Simulation summary

According to PBE+D3(BJ), a two-dimensional (2D) nanosheet of monoclinic HfSn2Se6 (C2/m) (1 monolayer) has a cleavage energy of 0.4 J/m2.